DFT results

crystal & symmetry & system & functional & remark & result \\
\hline
Al3Ga2Mg3Pd & P-62m & (10-10) surface plane, 11.9 Å film & GGA-PBEsol & - & vacuum work function 4.01 eV \\
Sn5Te7 & P-3m1 & Br substitutional on Te (site 1 of 4), 1 in 21 & HSE06 & doubtful: it includes the strain energy of another functional's geometry & ΔE_sub -0.67 eV \\
In3NiRh2 & P-3m1 & - & OFR2 & doubtful: it includes the strain energy of another functional's geometry & formation enthalpy -0.32 eV/atom \\
O6Ru2Sr & P-31m & - & r2SCAN+rVV10 & doubtful: it includes the strain energy of another functional's geometry & formation enthalpy -1.65 eV/atom \\